Computed values

We ran r2SCAN+rVV10 on hexagonal AlBa6Sb2 (P-62m) and found that its net spin moment with SOC is 0.83 μB per formula unit.
When triclinic Np3CdRb2O12 (P-1) is calculated with r2SCAN+U, the net spin moment with SOC is 0.95 μB per formula unit.
We ran r²SCAN on monoclinic Sn2AuCa8 (C2/m) and found that its net spin moment with SOC is 0.99 μB per formula unit.
When TlBa2CuO5 (P4/mmm) is calculated with r²SCAN, the net spin moment with SOC is 0.40 μB per formula unit.
When rhombohedral PtLa2Ca (R3m) is calculated with r²SCAN, the net spin moment with SOC is 0.08 μB per formula unit.
When Sr2IO6 (P4/mnc) is calculated with r²SCAN, the net spin moment with SOC is 1.00 μB per formula unit.
When Ce3TcI3 (P21/m) is calculated with r2SCAN+rVV10, the net spin moment with SOC is 3.31 μB per formula unit.
When monoclinic Pb2Cu10O16Se4Cl7 (Cm) is calculated with r2SCAN+U+rVV10, the net spin moment with SOC is 2.99 μB per formula unit.
When Yb2Fe3Si5 (P4/mnc) is calculated with r²SCAN, the net spin moment with SOC is 0.65 μB per formula unit.
We ran r2SCAN+rVV10 on Ba6PdSb2 (P-62m) and found that its net spin moment with SOC is 0.44 μB per formula unit.
When tetragonal InHgBa4 (P4/mmm) is calculated with r²SCAN, the net spin moment with SOC is 0.26 μB per formula unit.
We ran r2SCAN+rVV10 on Ca6PtP2 (P-62m) and found that its net spin moment with SOC is 0.41 μB per formula unit.
When Na2AuF8 (C2/m) is calculated with r²SCAN, the net spin moment with SOC is 1.00 μB per formula unit.
When monoclinic Co3Ta4Y2C3 (C2/c) is calculated with r²SCAN, the net spin moment with SOC is 1.31 μB per formula unit.
When BaMg2IrGe (P4/mmm) is calculated with r²SCAN, the net spin moment with SOC is 0.55 μB per formula unit.
We ran r²SCAN on cubic BiPd6Ba12 (Im-3) and found that its net spin moment with SOC is 1.24 μB per formula unit.